Within LAK on r2SCAN geometries, a Ga atom (bonded to 5 O; 3.99 Å from the defect) at interstitial H (charge -1; as H on metal; nearest metals Ga at 1.5 Å, Zn at 2.6 Å, Ga at 3.0 Å, Ga at 3.0 Å and Ga at 3.1 Å) in amorphous In-Ga-Zn-O (In:Ga:Zn = 1:3:2) (remark: such values missed their lab check; a learned potential made the glass; usually not the lowest form at this charge) is found to have a NQCC C_Q for Ga-71 of -12.7 MHz. a 3-atom Ir cluster on a free monolayer of MoS2, with one top S in 16 missing (lowest form found, unreacted with the surface) was studied in r2SCAN+rVV10 (remark: this method missed its lab check; each separated part has a vacancy of its own), where its cluster binding energy per atom vs. separated adatoms on the surface (positive = bound) equals -0.12 eV and its binding energy of one atom to the rest of the adsorbed cluster, relative to an isolated adatom (positive if bound) equals 0.47 eV. the Al vacancy on Al-terminated fluorite PtAl2(111) (bulk-truncated surface, most stable termination) was studied in r2SCAN + transition-state theory with r2SCAN vibrations (remark: this method missed its lab check on pure metals' adatoms), where its log10 of the defect diffusion coefficient in cm²/s at 300 °C equals -10.6, its common logarithm of the surface mass-transport product δD (cm³/s) in stoichiometric material at 100 °C equals -37.6, its common logarithm of the surface mass-transport product δD (cm³/s) in stoichiometric material at 300 °C equals -27.6 and its common logarithm of the surface mass-transport product δD (cm³/s) in stoichiometric material at 400 °C equals -24.8. Within DFT-LDA, monoclinic Hf0.5Zr0.5O2 (P21/c) alloyed with Ti at 9.38% of the metal sites (no applied stress, one SQS realization with cell contents Zr15Hf14Ti3O64) (remark: not checked against measurements) is found to have a min(apc, bpc, cpc) of 5.038 Å, a bpc (apc ≤ bpc ≤ cpc) of 5.135 Å and a maximum pseudocubic lattice parameter of 5.210 Å. the Ru/a-RuO2/Ru junction with an approximately 7 Å film of melt-quenched RuO2 between hcp Ru(0001) slabs (lowest-energy of 3 small samples, layers listed bottom to top, close-packed rows parallel) was studied in r2SCAN + Landauer transport (remark: this method missed its lab check on sharp joins of pure metals; a learned potential made the glass; the film has reacted with the leads), where its specific resistance, ↑ spin channel only equals 7.17 fΩ m² and its specific resistance of the spin-down channel equals 8.26 fΩ m². Within r2SCAN meta-GGA, an added Ru atom in a-SiN:H (H content 20 at.%) (Fermi level at the middle of the band gap) (remark: not checked against measurements; the glass is a bond-switching model) is found to have a q of the most stable charge state of 0.00 e. Within optB88-vdW//rev-vdW-DF2, C2H6* on Hf/N-terminated HfN(100) (remark: the same calculation in rev-vdW-DF2 missed its lab check on binding energies; the program warned about an electronic state) is found to have a Gibbs free energy change on adsorption (harmonic) at 200 °C and 10 Pa of 0.66 eV, a Gibbs free energy change on adsorption (harmonic) at 300 °C and 10 Pa of 0.86 eV and a Gibbs free energy change on adsorption (harmonic) at 400 °C and 10 Pa of 1.06 eV. an isolated pair of neutral Pd and Hg atoms (lowest electronic state found, head-on collision, by centre-of-mass energy) was studied in scalar-relativistic Hartree-Fock (remark: not checked against measurements), where its minimum internuclear distance at a collision energy of 1 eV equals 2.265 Å, its minimum internuclear distance at a collision energy of 3 eV equals 2.065 Å, its minimum internuclear distance at a collision energy of 10 eV equals 1.812 Å, its minimum internuclear distance at a collision energy of 30 eV equals 1.560 Å, its minimum internuclear distance at a collision energy of 100 eV equals 1.261 Å and its minimum internuclear distance at a collision energy of 300 eV equals 1.000 Å.